First-principles data

According to HSE06 hybrid DFT, intermetallic Sr₂Sn (space group Pnma, No. 62) has a computed smallest direct gap of 0.601 eV. At the HSE06 hybrid DFT level, the (100) surface plane of CsAgCl₂ (cesium silver chloride) (space group P4/nmm, No. 129) (film thickness 9.9 Å) shows a computed smallest direct gap of 4.129 eV. According to r2SCAN+rVV10, ordered GaP₀.₅Sb₀.₅(112̄0) (space group P3m1, No. 156) (film thickness 8.1 Å) has a computed smallest direct gap of 1.487 eV. At the HSE06 hybrid DFT level, CdHg₂SeTe₂(100) (space group Cmc2₁, No. 36) (film thickness 13.5 Å) shows a computed smallest direct gap of 1.410 eV.